Calculations on monoclinic TiSnO2 (No. 11) with r2SCAN+U+rVV10 yield a density of 5.42 g/cm^3, a decomposition energy (negative if stable) of 86 meV atom⁻¹ and a N(EF) of 0.18 per eV per atom. Calculations on Zn4GeSb4 (P-43m) with r2SCAN+D4 yield a density of 5.79 g/cm^3, a decomposition energy (negative if stable) of 143 meV atom⁻¹ and a N(EF) of 0.30 per eV per atom. With r2SCAN+rVV10, we obtain for Zn5CN2 (P2221) a density of 5.64 g/cm^3, a decomposition energy (negative if stable) of 36 meV atom⁻¹, a cohesive energy Ec of 3.26 eV per atom and a N(EF) of 0.10 per eV per atom. With r²SCAN, we obtain for rhombohedral Sr2CrOsO6 (No. 148) a density of 7.18 g/cm^3, a decomposition energy (negative if stable) of -80 meV atom⁻¹ and a cohesive energy Ec of 5.63 eV per atom. With r2SCAN+U+rVV10, we obtain for monoclinic BiMnF6 (No. 14) a density of 5.96 g/cm^3 and a decomposition energy (negative if stable) of 32 meV atom⁻¹. Calculations on hexagonal ScV2Re3C4 (No. 194) with r²SCAN yield a density of 11.43 g/cm^3, a decomposition energy (negative if stable) of 114 meV atom⁻¹, a cohesive energy Ec of 6.92 eV per atom and a N(EF) of 0.36 per eV per atom. Calculations on monoclinic diyttrium tricarbide (Y2C3) (No. 12) with r²SCAN yield a density of 5.05 g/cm^3, a cohesive energy Ec of 6.58 eV per atom and a N(EF) of 0.288 per eV per atom. In experiments on Y2C3 (Pu2C3 type, I-43d), the density is 5.09 g/cm³ (X-ray density; prepared at 70 kbar, 1300 C, X-ray diffraction). With r²SCAN, we obtain for monoclinic Na2Hf4V3N9 (No. 12) a density of 8.89 g/cm^3, a decomposition energy (negative if stable) of 117 meV atom⁻¹, a cohesive energy Ec of 6.15 eV per atom and a N(EF) of 0.08 per eV per atom. Calculations on tetragonal HgSc5Cr5F30 (No. 82) with r2SCAN+U yield a density of 3.43 g/cm^3 and a decomposition energy (negative if stable) of 47 meV atom⁻¹. With r²SCAN, we obtain for triclinic La4Co5Ru (No. 2) a density of 7.75 g/cm^3, a decomposition energy (negative if stable) of 59 meV atom⁻¹, a cohesive energy Ec of 4.63 eV per atom and a N(EF) of 0.60 per eV per atom. With r2SCAN+rVV10, we obtain for hexagonal copper(I) arsenide (Cu3As) (No. 194) (no spin) a density of 8.17 g/cm^3, a cohesive energy Ec of 3.76 eV per atom and a N(EF) of 0.065 per eV per atom. As measured, Cu3As (domeykite, I-43d) has a density of 7.93 g/cm³ (calculated from X-ray cell). Calculations on tetragonal VCr2Cu (No. 129) with r²SCAN yield a density of 7.07 g/cm^3, a decomposition energy (negative if stable) of 106 meV atom⁻¹, a cohesive energy Ec of 3.78 eV per atom and a N(EF) of 0.71 per eV per atom. Calculations on orthorhombic BaTi2O4 (No. 51) with r2SCAN+U yield a density of 4.81 g/cm^3. Calculations on hexagonal Ba2Fe6O11 (No. 174) with r2SCAN+U yield a density of 4.44 g/cm^3 and a decomposition energy (negative if stable) of 86 meV atom⁻¹. Calculations on trigonal Ni2Sb2Se5 (No. 164) with r2SCAN+rVV10 yield a density of 6.35 g/cm^3, a decomposition energy (negative if stable) of 80 meV atom⁻¹, a cohesive energy Ec of 3.47 eV per atom and a N(EF) of 0.03 per eV per atom. Calculations on 4H hexagonal perovskite barium rhodate with GGA-PBEsol yield a density of 7.13 g/cm^3, a decomposition energy (negative if stable) of 37 meV atom⁻¹ and a N(EF) of 0.77 per eV per atom.